At the HSE06 on r²SCAN+rVV10 geometries level, wurtzite GaN with Zn on 16.7% of the cation sites and Zr on 16.7% of the cation sites ((0001) film at -2% biaxial strain, one quasi-random Ga32Zn8Zr8N48 cell, uniform polarization reversal through the layered hexagonal structure) (remark: not checked against measurements) shows a polarization switching barrier of 458.2 meV per formula unit.
At the DFT (r2SCAN) level, HfO<sub>2</sub> (polar orthorhombic Pca2₁) doped with Be on 3.12% of the cation sublattice and charge-balanced by vacancies on 1.56% of O sites (-2% biaxially strained (001) film, disorder represented by a single Hf<sub>31</sub>BeO<sub>63</sub> SQS, concerted polarization flip, polar and spacer layers exchanging roles) (remark: not checked against measurements) shows a polarization switching barrier of 64.3 meV per formula unit, an energy of the switched state referenced to the as-built state, dopants staying on the same sites of -9.8 meV per formula unit and a P<sub>s</sub> = ΔP/2 along the c axis of 51.5 μC cm⁻².
According to HSE06 on r²SCAN+rVV10 geometries, polar o-Hf<sub>0.5</sub>Zr<sub>0.5</sub>O<sub>2</sub> with 12.5% of the cations replaced by Ti ((111) film, 0% biaxial strain, Hf<sub>14</sub>Zr<sub>14</sub>Ti<sub>4</sub>O<sub>64</sub> SQS cell, homogeneous polarization switching via the tetragonal phase) (remark: not checked against measurements; the tetragonal structure is distorted) has a polarization switching barrier of 42.3 meV per formula unit.
According to DFT (r2SCAN), Hf<sub>0.5</sub>Zr<sub>0.5</sub>O<sub>2</sub> (polar orthorhombic Pca2₁) doped with Sr on 3.12% of the cation sublattice and charge-balanced by vacancies on 1.56% of O sites (biaxially strained (+2%) (001) film, single Zr<sub>16</sub>Hf<sub>15</sub>SrO<sub>63</sub> SQS, coherent polarization reversal, O-crossing path through Pbcm (cation planes traversed)) (remark: not checked against measurements) has a polarization switching barrier of 168.7 meV per formula unit, an energy of the switched state referenced to the as-built state, dopants staying on the same sites of 1.0 meV per formula unit and a P<sub>s</sub> = ΔP/2 along the c axis of 70.4 μC cm⁻².
At the r²SCAN+rVV10 level, wurtzite GaN with Mg on 16.7% of the cation sites and Sn on 16.7% of the cation sites (stress-free, one quasi-random Ga32Mg8Sn8N48 cell, lowest unconstrained path found for polarization reversal in 48 formula units) (remark: not checked against measurements) shows a polarization switching barrier of 102.5 meV per formula unit.
At the DFT (r2SCAN) level, polar orthorhombic (Pca21) ZrO2 ((101) film at 0% biaxial strain, uniform polarization reversal with oxygen crossing the cation planes, through Pbcm) (remark: not checked against measurements) shows a polarization switching barrier of 148.4 meV per formula unit and a P<sub>s</sub> = ΔP/2 along the c axis of 67.8 μC cm⁻².
According to HSE06 on r²SCAN+rVV10 geometries, Hf<sub>0.5</sub>Zr<sub>0.5</sub>O<sub>2</sub> (polar orthorhombic Pca2₁) doped with Zn on 3.12% of the cation sublattice and charge-balanced by vacancies on 1.56% of O sites (-2% biaxially strained (001) film, disorder represented by a single Zr<sub>16</sub>Hf<sub>15</sub>ZnO<sub>63</sub> SQS, concerted polarization flip, polar and spacer layers exchanging roles) (remark: not checked against measurements) has a polarization switching barrier of 59.5 meV per formula unit.
At the DFT (r2SCAN) level, (Mg, Sn)-codoped w-GaN with Mg on 8.33% and Sn on 8.33% of cation sites (0 GPa, one Ga<sub>40</sub>Mg<sub>4</sub>Sn<sub>4</sub>N<sub>48</sub> quasirandom supercell, lowest of the unconstrained ferroelectric switching paths found, 48 formula units) (remark: not checked against measurements) shows a polarization switching barrier of 105.3 meV per formula unit.
At the r²SCAN+rVV10 level, P-doped wurtzite Al<sub>0.67</sub>Sc<sub>0.33</sub>N (2.08% anion substitution) (zero stress, single Al<sub>32</sub>Sc<sub>16</sub>PN<sub>47</sub> SQS, homogeneous polarization switching via the nonpolar h-BN-like phase) (remark: not checked against measurements) shows a polarization switching barrier of 116.7 meV per formula unit, an energy of the switched state referenced to the as-built state, dopants staying on the same sites of 12.2 meV per formula unit and a P<sub>s</sub> = ΔP/2 along the c axis of 106.9 μC cm⁻².
According to DFT (r2SCAN), polar orthorhombic (Pca21) HfO2 with Ba on 3.12% of the cation sites and Mo on 3.12% of the cation sites (stress-free, one quasi-random Hf30BaMoO64 cell, uniform polarization reversal through the tetragonal structure) (remark: not checked against measurements) has a polarization switching barrier of 49.6 meV per formula unit, an energy of the switched state referenced to the as-built state, dopants staying on the same sites of -13.8 meV per formula unit and a P<sub>s</sub> = ΔP/2 along the c axis of 49.1 μC cm⁻².
According to DFT-LDA, polar o-Hf<sub>0.25</sub>Zr<sub>0.75</sub>O<sub>2</sub> with 6.25% of the cations replaced by Si (zero stress, single Zr<sub>23</sub>Hf<sub>7</sub>Si<sub>2</sub>O<sub>64</sub> SQS, homogeneous polarization switching via the tetragonal phase) (remark: not checked against measurements; a more distorted form of the stress-free polar phase is lower) has a polarization switching barrier of 23.5 meV per formula unit, an energy of the switched state referenced to the as-built state, dopants staying on the same sites of 16.2 meV per formula unit and a P<sub>s</sub> = ΔP/2 along the c axis of 44.8 μC cm⁻².
According to HSE06 on r²SCAN+rVV10 geometries, cation-codoped polar orthorhombic ZrO<sub>2</sub> containing Ga (3.12% of cation sites) and V (3.12% of cation sites) (zero external stress, single Zr<sub>30</sub>GaVO<sub>64</sub> SQS cell, concerted ferroelectric switching by O migration across the cation layers via Pbcm) (remark: not checked against measurements) has a polarization switching barrier of 163.1 meV per formula unit.
At the DFT-LDA level, wurtzite Al<sub>0.67</sub>Sc<sub>0.33</sub>N in which Si replaces 4.17% of the cations and C replaces 4.17% of the anions (zero stress, single Al<sub>30</sub>Sc<sub>16</sub>Si<sub>2</sub>C<sub>2</sub>N<sub>46</sub> SQS, homogeneous polarization switching via the nonpolar h-BN-like phase) (remark: not checked against measurements) shows a polarization switching barrier of 70.1 meV per formula unit, an energy of the switched state referenced to the as-built state, dopants staying on the same sites of 15.9 meV per formula unit and a P<sub>s</sub> = ΔP/2 along the c axis of 106.9 μC cm⁻².
At the DFT (r2SCAN) level, polar orthorhombic (Pca21) HfO2 with Al on 6.25% of the cation sites and V on 6.25% of the cation sites (stress-free, one quasi-random Hf28Al2V2O64 cell, uniform polarization reversal with the polar and spacer layers swapping roles) (remark: not checked against measurements) shows a polarization switching barrier of 5.3 meV per formula unit, an energy of the switched state referenced to the as-built state, dopants staying on the same sites of -8.8 meV per formula unit and a P<sub>s</sub> = ΔP/2 along the c axis of 31.6 μC cm⁻².
At the DFT (r2SCAN) level, cation-codoped polar orthorhombic ZrO<sub>2</sub> containing La (6.25% of cation sites) and Mo (3.12% of cation sites) (zero external stress, single Zr<sub>29</sub>La<sub>2</sub>MoO<sub>64</sub> SQS cell, concerted ferroelectric switching by O migration across the cation layers via Pbcm) (remark: not checked against measurements) shows a polarization switching barrier of 135.7 meV per formula unit, an energy of the switched state referenced to the as-built state, dopants staying on the same sites of 6.5 meV per formula unit and a P<sub>s</sub> = ΔP/2 along the c axis of 70.4 μC cm⁻².
At the DFT-LDA level, (Sr, Sn)-codoped w-AlN with Sr on 8.33% and Sn on 8.33% of cation sites (0 GPa, one Al<sub>40</sub>Sr<sub>4</sub>Sn<sub>4</sub>N<sub>48</sub> quasirandom supercell, lowest of the unconstrained ferroelectric switching paths found, 48 formula units) (remark: not checked against measurements) shows a polarization switching barrier of 73.5 meV per formula unit.